Computed values

Compound; Symmetry; Case; Theory; Density of states within about 0.4 eV of the Fermi energy [states/eV per atom]
C1 N1 Ti4; Cmmm, no. 65; Mo atom occupying a Ti lattice site (next to 2 C and 1 N), substituted fraction x = 1/16; PBE; 0.534
Pt3NiGeSi3; Pm; neutral H interstitial, 32-atom cell; PBE; 0.296